Computed values

| compound | method | remark | rate constant k_hop(25 °C) per path, easiest direction [s⁻¹] | rate constant k_hop(100 °C) per path, easiest direction [s⁻¹] | rate constant k_hop(250 °C) per path, easiest direction [s⁻¹] | rate constant k_hop(400 °C) per path, easiest direction [s⁻¹] |
|---|---|---|---|---|---|---|
| Ti/Au(100) (single adatom) | transition-state theory on r²SCAN+rVV10 | this method missed its lab check on barriers; the adatom is metastable, as it's lower once it enters or rearranges the surface; functionals disagree on its spin | 3.3e-06 | 0.015 | 220 | 44000 |